First-principles data

Crystal & Symmetry & expt. & Theory & Result \\
\hline
Na3CuF4 & Cm & - & r2SCAN+rVV10 & net spin moment 0.00 μB per atom \\
iron diarsenide (FeAs$_2$) & Pnnm & density = 7.4 g/cm³ (loellingite) & DFT (r2SCAN) & crystallographic density D$_x$ 7.59 g/cm³; formation energy ΔE$_{cp}$ relative to the most competing phases -43 meV atom⁻¹; E$_{coh}$ per atom 3.60 eV atom⁻¹ \\
Ti$_2$Cu$_3$ & I4/mmm & - & DFT (r2SCAN) & net spin moment 0.00 μB per atom \\
VMn$_3$ & Fm$\bar{3}$m & - & DFT (r2SCAN) & compression modulus 89 GPa \\
LiGaSi2N4 & Pmn21 & - & hybrid DFT (HSE06) & net spin moment 0.00 μB per atom \\
LiVFeSi & F-43m & - & DFT (PBE) & volume per atom 11.1 Å3/atom \\
Rb2PdF5 & P4/mmm & - & DFT (r2SCAN) & volume per atom 19.3 Å3/atom \\
LiMo3Te3 & P63/m & - & DFT (r2SCAN) & volume per atom 26.4 Å3/atom \\
TiVCr$_2$C$_4$ & P$\bar{3}$m1 & - & DFT (r2SCAN) & E$_{form}$ -0.29 eV atom⁻¹ \\
dipalladium silicide (Pd$_2$Si) & Pnma & Pd2Si (P-62m): formation enthalpy = -240 kJ/mol (298 K) & the RPA on formation and cohesion (on PBEsol's orbitals) & formation energy in the random phase approximation -0.69 eV atom⁻¹; RPA atomization energy per atom 4.49 eV atom⁻¹ \\
La$_2$GaAlO$_6$ & R$\bar{3}$ & - & DFT (PBE) & crystallographic density D$_x$ 6.70 g/cm³; formation energy ΔE$_{cp}$ relative to the most competing phases 23 meV atom⁻¹; E$_{coh}$ per atom 6.28 eV atom⁻¹ \\
Ba2IrAuGe2 & P21 & - & DFT (PBE) & net spin moment 0.00 μB per atom \\
SrZrGeO$_5$ & C2/c & - & Slack's formula on PBEsol's elastic constants & Slack-model lattice thermal conductivity κ$_L$ at room temperature 3.0 W/m·K \\
Ni$_3$O$_2$(AsO$_4$) & P$\bar{1}$ & - & r2SCAN+U & volume per atom 10.4 Å3/atom \\
Tl7Fe2F11 & Amm2 & - & r2SCAN+U & volume per atom 18.5 Å3/atom \\
CsZnIrF6 & Imma & - & DFT (r2SCAN) & E$_{form}$ -2.29 eV atom⁻¹ \\